Relaxed structures from a DFT study of the gas-phase reaction Si(CH3)3(NHSi(CH3)3) + Si(NH2)(OSiH3)3 → Si(CH3)3(NH2) + Si(CH3)3(NHSi(OSiH3)3); second reactant: a molecular model of an amino group on oxide, surface modeled: silicon oxynitride

They can include metastable forms and fragments. Learned potentials proposed many of the starting structures.

The products' complex (6 C, 30 H, 2 N, 3 O and 6 Si atoms, singlet), relaxed in ωB97X-D3(BJ):
47
pbc="F F F"
C -0.509 -2.258 2.441
H -0.314 -2.952 3.273
H -1.28 -2.715 1.798
H -0.926 -1.327 2.86
Si 1.043 -1.908 1.459
C 1.738 -3.508 0.786
H 2.64 -3.308 0.186
H 1.006 -4.012 0.135
H 2.01 -4.205 1.596
C 2.335 -1.075 2.524
H 1.933 -0.181 3.024
H 3.214 -0.772 1.933
H 2.686 -1.767 3.306
N 0.615 -0.827 0.169
H -0.272 -1.002 -0.305
Si -3.01 0.247 -0.961
C -4.038 -0.772 0.221
H -4.809 -0.153 0.706
H -3.406 -1.211 1.009
H -4.553 -1.595 -0.302
C -4.124 1.068 -2.225
H -4.839 1.752 -1.739
H -4.703 0.322 -2.793
H -3.532 1.655 -2.946
C -2.055 1.562 -0.042
H -2.742 2.269 0.449
H -1.409 2.147 -0.716
H -1.42 1.106 0.732
N -1.852 -0.844 -1.678
H -2.209 -1.695 -2.092
H -1.142 -0.446 -2.281
Si 1.573 0.348 -0.554
O 1.793 1.694 0.351
Si 1.179 2.51 1.63
H 0.405 3.682 1.151
H 2.309 2.976 2.472
H 0.294 1.639 2.444
O 3.084 -0.197 -0.854
Si 4.539 0.562 -0.786
H 4.931 0.813 0.625
H 5.544 -0.323 -1.424
H 4.488 1.857 -1.513
O 0.865 0.81 -1.956
Si 0.765 2.198 -2.823
H -0.414 2.074 -3.72
H 1.99 2.392 -3.639
H 0.578 3.37 -1.931
